Task: estimate the MACE-MPA-0 (machine-learned potential) result for O6 Pb1 Sr2 Ti1 (P4/mmm, tetragonal).
Answer: cell volume per atom 14.0 Å³ per atom

Q: What does PBE give for rock-salt TiN (Fm-3m) (remark: without LO-TO splitting)?
A: The highest Γ-point phonon frequency is 507 1/cm.

Q: What does PBE give for Hf1 O8 W3 (P2/m, monoclinic)?
A: The cell volume per atom is 11.8 Å³ per atom.

Q: What does PBE give for Hf1 Se2 Ta1 Te2 (Cm, monoclinic) (remark: doubtful: the average over energy may be far from the value at the Fermi level itself, and can even change the other way)?
A: The DOS within ~0.4 eV of E_F is 0.472 states/eV per atom.

Q: What does r2SCAN give for Cu2 Na1 (P6/mmm, hexagonal) (remark: doubtful)?
A: The average band velocity magnitude at E_F is 10.06 10⁵ m/s.

Q: What does HSE06 give for Ba2 O6 Ru1 Ti1 (P4/mmm, tetragonal) (remark: doubtful)?
A: The largest local spin magnetic moment μ_spin is 0.101 μ_B.

Q: What does PET-MAD-S 1.6 (machine-learned potential) give for S1 Se1 Sn4 Te2 (P2/m, monoclinic) (on the lattice of Pb4SSeTe2)?
A: The bulk modulus K is 34 GPa.

Q: What does SevenNet-l3i5 (machine-learned potential) give for Ba1 O2 P1 Ta1 (P4/mmm, tetragonal)?
A: The lowest ω_opt(Γ) (< 0 if imaginary) is -245.1 1/cm.

Q: What does revPBE+D3(BJ) give for rock-salt LiCl (Fm-3m) (remark: doubtful)?
A: The directionally averaged hole effective mass (harmonic mean) is 1.133 m0.

Task: estimate the rVV10 result for Ta1 Te4 W1 (P-6m2, hexagonal).
Answer: DOS within ~0.2 eV of E_F 0.541 states/eV per atom, polycrystalline shear modulus in the Voigt-Reuss-Hill approximation 24.41 GPa, Hill Young's modulus E_H 60.68 GPa, elastic stiffness c11 108.5 GPa, elastic stiffness c12 31.79 GPa and elastic stiffness c13 14.24 GPa

Task: estimate the GFN1-xTB (tight binding) result for Ge5Si9 (C2) (-0.8% biaxial strain in the (001) plane).
Answer: E_strained − E_unstrained 1.304 meV/atom and ⟨σ_∥⟩ (tension positive) -1.147 GPa

Q: What does CHGNet 0.3.0 (machine-learned potential) give for Nb1 O4 V1 (I-4m2, tetragonal) (at 5 GPa)?
A: The cell volume per atom is 12.3 Å³ per atom.